Within DFT-LDA, hexagonal Ta6FeAlGa (P-6) is found to have a density of states N(E) averaged over approximately EF ± 0.4 eV of 0.608 states/eV per atom. Within PBEsol+SOC, monoclinic Pt6Ni5Al (C2/m) is found to have a density of states N(E) averaged over approximately EF ± 0.4 eV of 1.368 states/eV per atom. Within r2SCAN meta-GGA, a Nb_Hf center in tetragonal dihafnium silicide (I4/mcm) (x_Nb = 25%) is found to have a density of states N(E) averaged over approximately EF ± 0.4 eV of 0.418 states/eV per atom. A neutral Te-on-Nb antisite in 2H-NbTe2 (P63/mmc) (24-atom cell) was studied in r²SCAN+D3(BJ), where its density of states N(E) averaged over approximately EF ± 0.4 eV equals 0.579 states/eV per atom. Within DFT (PBEsol), monoclinic Pd7Cu2 (C2/m) is found to have a density of states N(E) averaged over approximately EF ± 0.4 eV of 1.288 states/eV per atom, a G_VRH of 59.57 GPa, an isotropic Young's modulus in the Voigt–Reuss–Hill (VRH) scheme of 162.3 GPa, a Poisson's ratio (Hill) of 0.362, a polycrystalline longitudinal sound velocity of 4.881 km s⁻¹ and a transverse wave speed cT in a polycrystalline solid of 2.268 km s⁻¹. An Ir_Co⁰ center in tetragonal ScIrCoB2 (I-4m2) (25-atom host supercell) was studied in DFT (PBEsol), where its density of states N(E) averaged over approximately EF ± 0.4 eV equals 0.490 states/eV per atom. Within DFT (PBEsol), monoclinic Zr4HfWPd2Si8 (Cm) (remark: doubtful: the cells may differ in a second way, such as a distortion that only some of them made, so their differences needn't come from the stated change) is found to have a density of states N(E) averaged over approximately EF ± 0.4 eV of 0.463 states/eV per atom and an energy relative to the composition-weighted average of Zr2HfPdSi4 and Zr2WPdSi4 in their Pm forms of 24.65 meV per atom. Within r²SCAN+SOC, BaPtGa2 (R-3m) is found to have a density of states N(E) averaged over approximately EF ± 0.4 eV of 0.652 states/eV per atom. Within BEEF-vdW, a Vac_Ta⁰ center (site 2 of 3) in tetragonal ZrTa3Nb4 (P4/mmm) (32-atom host supercell) is found to have a density of states N(E) averaged over approximately EF ± 0.4 eV of 1.314 states/eV per atom. Within HSE12, a H_i⁰ center in tetragonal TaW7 (P-4m2) (32-atom host supercell) is found to have a density of states N(E) averaged over approximately EF ± 0.4 eV of 0.323 states/eV per atom. trigonal Zr6PdTe2 (P31m) was studied in optB88-vdW, where its density of states N(E) averaged over approximately EF ± 0.4 eV equals 0.741 states/eV per atom. Within rev-vdW-DF2, a Cd_Zn center in trigonal Ca3Cu2Zn2Sb4 (P-3m1) (site fraction 1/6) (remark: doubtful: the average over energy may be far from the value at the Fermi level itself, and can even change the other way) is found to have a density of states N(E) averaged over approximately EF ± 0.4 eV of 0.145 states/eV per atom. Within BLYP, trigonal Ba2SrFe2PbO9 (P-3m1) is found to have a density of states N(E) averaged over approximately EF ± 0.4 eV of 0.244 states/eV per atom, an electron spin polarization in an energy window around EF of -22.66 % and a largest atomic spin magnetic moment of 2.953 Bohr magnetons. Within r²SCAN+D3(BJ)-ATM+SOC, a neutral Nb-on-W antisite in Nb2VWC3 (R3m) (28-atom cell) is found to have a density of states N(E) averaged over approximately EF ± 0.4 eV of 0.372 states/eV per atom. Within LAK, hexagonal Ti6FeIn2 (P-62m) is found to have a density of states N(E) averaged over approximately EF ± 0.4 eV of 1.024 states/eV per atom. Within r²SCAN+rVV10, an O_i⁰ center in tetragonal Ca2Ir4NiP3 (P-4m2) (30-atom host supercell) is found to have a density of states N(E) averaged over approximately EF ± 0.4 eV of 0.515 states/eV per atom. An Os_Ru center in tetragonal RuSn2 (I4/mcm) (x_Os = 12.5%) was studied in HSE06 hybrid DFT, where its density of states N(E) averaged over approximately EF ± 0.4 eV equals 0.450 states/eV per atom. Within r²SCAN+SOC, a Pd_La⁰ center (15-fold site) in orthorhombic La3Pd (Cmcm) (24-atom host supercell) is found to have a density of states N(E) averaged over approximately EF ± 0.4 eV of 1.251 states/eV per atom. A Pt_Al⁰ center in tetragonal ScPt6Al (P4/mmm) (32-atom host supercell) was studied in r²SCAN+SOC, where its density of states N(E) averaged over approximately EF ± 0.4 eV equals 0.699 states/eV per atom. orthorhombic SrCa3FePtO8 (Amm2) was studied in r2SCAN meta-GGA, where its density of states N(E) averaged over approximately EF ± 0.4 eV equals 0.255 states/eV per atom, its electron spin polarization in an energy window around EF equals 10.70 % and its largest atomic spin magnetic moment equals 3.345 Bohr magnetons. Within BLYP, V3SnGe5 (C2) is found to have a density of states N(E) averaged over approximately EF ± 0.4 eV of 0.568 states/eV per atom. orthorhombic Ba2CuGeSi2 (Fmmm) was studied in DFT (PBEsol), where its density of states N(E) averaged over approximately EF ± 0.4 eV equals 0.388 states/eV per atom. A neutral Nb vacancy (next to 4 C and 2 N) in Hf4Nb2C3N3 (P2/m) (24-atom cell) was studied in r2SCAN meta-GGA, where its density of states N(E) averaged over approximately EF ± 0.4 eV equals 0.201 states/eV per atom. Within optB88-vdW, trigonal Ta2CN (P-3m1) is found to have a density of states N(E) averaged over approximately EF ± 0.4 eV of 0.454 states/eV per atom.